Calculated properties

Calculations on monoclinic Au2Cr2O7 (C2/m, #12) with MS0 (remark: doubtful: it includes the strain energy of another functional's geometry) yield a formation energy of -1.01 eV/atom.

With WC, we obtain for tetragonal K3SeO4F (I4/mcm, #140) (remark: doubtful: it includes the strain energy of another functional's geometry) a formation energy of -1.60 eV/atom.

With RPA@r2SCAN, we obtain for tetragonal Cu3Ga2Sb (P4/mmm, #123) a formation energy of 0.13 eV/atom.

With r2SCAN meta-GGA, we obtain for Ge2Si3C2 (R3m) a formation energy of 0.39 eV/atom.

With OFR2, we obtain for trigonal Li9Mg2CdO3 (P-3m1, #164) (remark: doubtful: it includes the strain energy of another functional's geometry) a formation energy of -0.81 eV/atom.

With r2SCAN meta-GGA, we obtain for monoclinic Ag2LaSbTe3S (Pm, #6) a formation energy of -0.69 eV/atom.

Calculations on monoclinic C10H10Cl6IN2P (C2/m, #12) with PET-MAD-S 1.6+D3(BJ) (machine-learned potential) yield a formation energy of -0.23 eV/atom.

Calculations on monoclinic CrAu5 (C2/m, #12) with DFT (PBEsol) yield a formation energy of 0.06 eV/atom.